TaTi₂InB in P4/mmm
functional: HISS
lowest Γ-point phonon frequency excluding acoustic modes (imaginary reported as negative): 120.1 1/cm

ordered W₀.₇₅Mo₀.₂₅Te₂ in P6̄m2
functional: rVV10
lowest Γ-point phonon frequency excluding acoustic modes (imaginary reported as negative): 14.57 1/cm

Cs₂RbMg₃H₉ in R3̄m, -3% uniaxial strain along [11-20]
functional: r²SCAN
lowest Γ-point phonon frequency excluding acoustic modes (imaginary reported as negative): 57.48 1/cm

CO₂ in P4₂/mnm, at 6 GPa
functional: PBEsol+D3
lowest Γ-point phonon frequency excluding acoustic modes (imaginary reported as negative): 157.3 1/cm

CsHO in Cmc2₁, -3% biaxial strain in the (001) plane
functional: r²SCAN+D3(BJ)
lowest Γ-point phonon frequency excluding acoustic modes (imaginary reported as negative): 64.23 1/cm
ε_∞ (isotropic average): 2.858
mean long-wavelength refractive index: 1.690

InGa₃NAs₃ in Pm, +3% biaxial strain in the (010) plane, other dimensions held
functional: PBEsol
lowest Γ-point phonon frequency excluding acoustic modes (imaginary reported as negative): 57.42 1/cm

Ba₂LaTaO₆ in P2₁/c
functional: r²SCAN
lowest Γ-point phonon frequency excluding acoustic modes (imaginary reported as negative): 29.74 1/cm
ε_∞ (isotropic average): 4.311
mean long-wavelength refractive index: 2.076

Tl2ICl in Amm2, -1% biaxial strain in the (001) plane
functional: r²SCAN+rVV10
lowest Γ-point phonon frequency excluding acoustic modes (imaginary reported as negative): 15.98 1/cm

WSi₂C₃ in Imm2, +0.75% uniaxial strain along [001]
functional: r²SCAN
lowest Γ-point phonon frequency excluding acoustic modes (imaginary reported as negative): 181.5 1/cm

TiTa4 in R-3m
functional: PBEsol
lowest Γ-point phonon frequency excluding acoustic modes (imaginary reported as negative): 92.01 1/cm

Ni₃Al in Fm3̄m
functional: LDA
lowest Γ-point phonon frequency excluding acoustic modes (imaginary reported as negative): 195.3 1/cm

Pt₂Al₃ in I4/mmm, on the lattice of Ru2Al3
functional: PBEsol
lowest Γ-point phonon frequency excluding acoustic modes (imaginary reported as negative): 79.68 1/cm